First-principles data

## monoclinic C13H18BF4NO2 in P21
HSE06 results
calculated minimum direct band gap: 5.40 eV
calculated Eg^SOC: 5.37 eV